DFT results

We ran r²SCAN+D3(BJ) on monoclinic Hf3TaS2Se6 (P2/m) and found that its bulk modulus B is 37 GPa.

We ran vdW-DF-cx on a Si-for-C substitution (Si_C) in trigonal TaMo3CN3 (P3m1) (1 in 4) (remark: doubtful: it includes the strain energy of another functional's geometry) and found that its substitutional energy is 3.12 eV.

We ran MGGAC on an Ag-for-Ca substitution (Ag_Ca) in orthorhombic CaPbHf2O6 (Imm2) (1 in 4) (remark: doubtful: the moment doesn't fit the electron count, so bands are partly filled on this k-mesh) and found that its computed largest eigenvalue gap in the neighborhood of the Fermi level is 3.575 eV and its computed electronic gap between occupied and empty levels is 0.000 eV.

We ran optB86b-vdW on a Cd-for-Mn substitution (Cd_Mn) in tetragonal VCr2Mn (I4/mmm) (1 in 8) and found that its N(E) within ~0.4 eV of E_F is 0.873 states/eV per atom.

We ran PBEsol on monoclinic Sr2SnRuO6 (C2/m) and found that its net spin moment is 0.20 μB per atom.

We ran PBEsol on Zn substituting for Al in V2Ir3Al (P4/mmm) (1 in 4) and found that its N(E) within ~0.4 eV of E_F is 0.794 states/eV per atom.

When the tetragonal Y5InTe4(100) surface (I4/m) (9.6 Å film) is calculated with optB86b-vdW, the WF is 3.31 eV.

When hexagonal Ti3Sn is calculated with LDA, the N(E) within ~0.2 eV of E_F is 1.078 states/eV per atom.

We ran r2SCAN on a neutral Pt vacancy (site 5 of 5) in MoCoPt14 (P4/mmm) (32-atom cell) and found that its average nearest-neighbor outward relaxation at the defect site is -0.065 Å and its largest host-atom relaxation distance is 0.102 Å.

In the lab, undoped HfO2 (phase not stated) shows a band gap of 5.5 eV (bulk). When a Cu-for-Hf substitution (Cu_Hf) in cotunnite hafnia (12.5% Cu) is calculated with CAM-B3LYP (remark: doubtful), the computed largest eigenvalue gap in the neighborhood of the Fermi level is 4.366 eV.

When the (100) facet of orthorhombic lithium ozonide (LiO3) (Imm2) (6.8 Å film) is calculated with r2SCAN, the surface energy γ is 0.37 J/m^2.

We ran HSE06 on the monoclinic YInGaN3(001) surface (P2_1) (10.6 Å film) and found that its computed VBM–CBM gap is 2.22 eV.

When a Fe-for-Co substitution (Fe_Co) in tetragonal Hf3RhCo2 (P4/mmm) (1 in 8) is calculated with AM05, the N(E) within ~0.4 eV of E_F is 0.919 states/eV per atom and the spin polarisation in the vicinity of the Fermi level is -1.33 %.

When the orthorhombic AgCu3(001) surface (Imma) (22.1 Å film) is calculated with mBEEF, the WF is 4.34 eV.

We ran r2SCAN on a neutral Ta vacancy (5-fold site) in Sc2Ta3C4 (C2/m) (27-atom cell) and found that its N(E) within ~0.4 eV of E_F is 0.294 states/eV per atom.

We ran r²SCAN+SOC on a Ti-for-Nb substitution (Ti_Nb) (site 1 of 2) in monoclinic NbRh (P2/m) (1 in 12) (remark: doubtful: the cells may differ in a second way, such as a distortion that only some of them made, so their differences needn't come from the stated change) and found that its N(E) within ~0.4 eV of E_F is 0.784 states/eV per atom.

When neutral Al on the Y site (Al_Y) in tetragonal YRhAl5 (P4/mmm) (56-atom cell, from the pure elements) is calculated with r²SCAN+rVV10 (remark: doubtful), the energy of formation is 3.44 eV.

We ran r2SCAN on an As-for-O substitution (As_O) in orthorhombic ZnAlNO (Pmc2_1) (1 in 8) and found that its total spin magnetic moment of the cell is 1 μ_B and its highest spin magnetic moment among all atomic sites is 0.306 μ_B.

When neutral Mg on the La site (Mg_La) in tetragonal ordered Mg0.5Zn1.5LaAl2 (P-4m2) (30-atom cell) is calculated with r2SCAN, the average nearest-neighbor outward relaxation at the defect site is -0.011 Å and the largest host-atom relaxation distance is 0.067 Å.

We ran r2SCAN on the orthorhombic Ti3MoCo2Si3(010) surface (Amm2) (5.4 Å film) and found that its average nearest-neighbor distance is 2.427 Å, its height difference between the highest and lowest nuclei in the film is 4.088 Å and its shortest interatomic distance d_min is 2.305 Å.

We ran r2SCAN on the monoclinic tungsten diphosphide(010) surface (4.7 Å film) and found that its surface energy γ is 1.94 J/m^2.

We ran rev-vdW-DF2 on monoclinic Zr2IrP (P2_1/m) and found that its N(E) within ~0.2 eV of E_F is 0.723 states/eV per atom.

When the tetragonal MoFePtNi(100) surface (I-4m2) (5.4 Å film) is calculated with BEEF-vdW, the N(E) within ~0.2 eV of E_F is 1.217 states/eV per atom, the spin polarisation in the vicinity of the Fermi level is -18.58 % and the highest spin magnetic moment among all atomic sites is 2.923 μ_B.

We ran GAM on monoclinic SrCa2Cu3O6 (C2/m) and found that its formation energy from the elements is -1.41 eV atom⁻¹.